Simulation summary

RPBE//r²SCAN+rVV10 run on Ru(0001) with 1.0 F per nm² on its terrace, etch step *RuF3 + *F → RuF4(g) (the Ru is an adatom, and takes F from the terrace), 1.01 nm² cell (remark: not checked against measurements; a structure isn't fully relaxed) finished: reaction energy (to the adsorbed products, before desorption) = 0.52 eV, reaction energy (to the adsorbed product in its lowest form found) = 0.66 eV
DFT-r2SCAN run on low-density amorphous InGaZnO4 (4.75 g/cm³), Ga atom (bonded to 4 O; 3.92 Å from the defect) at an O vacancy holding one H (charge -1; as H on metal; the missing O was bonded to 1 Ga and 3 Zn; nearest metals Ga at 1.7 Å, Zn at 1.8 Å, Zn at 2.1 Å, Ga at 3.7 Å and In at 3.7 Å) (remark: such values missed their lab check; a learned potential made the glass; it may ionize in a larger cell; metals trap two of the electrons, and in HSE06 such forms are almost never as stable as charge +1) finished: quadrupole coupling C_Q of ⁷¹Ga = 14.2 MHz, field-gradient asymmetry η = 0.53
r²SCAN on HSE06 geometries run on alpha-quartz silicon dioxide (P3_221), complex formed by a F atom occupying an O lattice site and a C atom occupying a Si lattice site, charge 0, spin 1/2, about C1 symmetry, nucleus: O with 2 Si at 1.61 Å, 3.76 Å from the atom with the most spin (remark: in a test radical the isotropic part was over 25% off the all-electron value) finished: isotropic ¹⁷O hyperfine coupling a = -7.03 MHz, axial ¹⁷O hyperfine coupling b (A∥ = a + 2b) = -0.55 MHz
HSE06 (partly with r²SCAN force constants) + T-matrix and Boltzmann transport run on corundum-type gallium(III) oxide, Fe atom occupying a Ga lattice site, defect conc. 1E20/cm³, zero charge, 5 unpaired e⁻, directional avg. (remark: the same calculation in r2SCAN missed its lab check; leaves out scattering by the defect's spin or reorientation) finished: lattice thermal conductivity at 300 K (free paths limited by boundaries to 20 nm) = 5.68 W/(m K), lattice thermal conductivity at 300 K (free paths limited by boundaries to 100 nm) = 8.64 W/(m K), lattice thermal conductivity at 300 K (free paths limited by boundaries to 1000 nm) = 12.5 W/(m K)
RPBE//r²SCAN+rVV10 run on initially clean InP(110) with 8.2 adsorbed HBr molecules per nm², surface area of 1.47 nm² per cell (remark: a rebuilt layer, which a real surface needn't reach; r2SCAN+rVV10 missed its lab check on level shifts) finished: shift of the vacuum level from the unmodified surface (against the potential deep in the slab) = 0.33 eV
ωB97M-V/SMD//B3LYP-D4 run on first transition state in the aqueous cleavage of the Si-H bond of Si(OH)-H on an edge of a ten-atom cage cut from silicon and capped with H, as on a (100) face (a cluster model of silicon) by water, 3 further explicit waters, in pure water, associative path; at this point: Si-O forms and 2 H transfers finished: Si-H Wiberg bond order (bond to the leaving group) = 0.85, intrinsic atomic orbital charge on the central Si = 0.97 e, intrinsic atomic orbital charge on the leaving H = -0.19 e, Si-O Wiberg bond order (forming bond) = 0.47
rev-vdW-DF2//r²SCAN+rVV10 run on clean (110) surface of molybdenum, reaction Ru(tmm)(CO)3 → Ru(tmm)(CO)2* + CO* (Ru(tmm)(CO)3 = tricarbonyl(trimethylenemethane)ruthenium), A = 1.12 nm² per cell (remark: not checked against measurements) finished: reaction energy (from the separated reactants to the adsorbed products, with the surface annealed) = -5.24 eV
HSE06+D3(BJ)//r²SCAN+rVV10 run on a single Cu adatom on bare Si(100), with buckled dimers (p(2×2)), unreacted with the surface (remark: the same calculation in r2SCAN+rVV10 missed its lab check; the program warned about an electronic state) finished: binding energy against the free atom (positive if bound) = 2.86 eV